tetragonal ordered Ca$_7$Cd$_{0.5}$Zn$_{0.5}$O$_8$ in P4/mmm, tetragonal by hybrid DFT (HSE06) → net moment 0.00 μB per atom
ScTiAs in P4/nmm by DFT-PBEsol → energy of formation -1.07 eV per atom
MgZn2Se3 in Cmc21 by DFT (r2SCAN) → net moment 0.00 μB per atom
orthorhombic TaY$_2$LaO$_7$ in Cmcm, orthorhombic by r2SCAN+rVV10 → energy of formation -3.77 eV per atom
rhombohedral Au$_2$Pd$_{15}$La$_2$ in R$\bar{3}$m, rhombohedral by r2SCAN, from the optical spectrum → plasma energy of the free electrons 2.94 eV
Sr2RhHfO6 in C2/m by DFT (r2SCAN) → volume 12.8 Å³ per atom
Rb2Sb4O11 in C2/m by hybrid DFT (HSE06) → computed least direct gap 3.99 eV, density 5.15 g/cm³, energy above competing phases -27 meV/atom
monoclinic VSnO$_4$ in C2/m, monoclinic by hybrid DFT (HSE06) → computed least direct gap 2.27 eV
hexagonal Pb$_3$ZnLa$_5$ in P6$_3$/mcm, hexagonal by DFT (r2SCAN) → density 7.88 g/cm³, energy above competing phases 38 meV/atom, cohesive energy 3.98 eV/atom, states at Fermi level 0.77 per eV per atom
monoclinic NiZnAs$_2$O$_7$ in P2$_1$/c, monoclinic by r2SCAN+U → energy of formation -1.47 eV per atom
rhombohedral V$_2$Ti$_2$C$_3$ in R$\bar{3}$m, rhombohedral by DFT (r2SCAN) → net moment 0.00 μB per atom
CaPtCd in Pnma by DFT (r2SCAN) → volume 22.0 Å³ per atom
Cu10In7 in C2/m, (20-1) surface by DFT (r2SCAN) → work function 4.33 eV
cubic Zr$_3$GaN$_4$ in Pm$\bar{3}$m, cubic by DFT (r2SCAN) → energy of formation -1.39 eV per atom
Ti$_4$AlN$_3$ MAX phase, wavelength: 633, thickness: 10 by r2SCAN, for the best-conducting or the mean polarisation (remark: above a zero of ε1 at 1.24 eV that is too damped to count) → energy of the lowest plasmon for the best-conducting or the mean polarisation 13.58 eV
orthorhombic SnGa$_2$MgN$_4$ in Pmn2$_1$, orthorhombic by rev-vdW-DF2 → density 5.48 g/cm³, energy above competing phases 19 meV/atom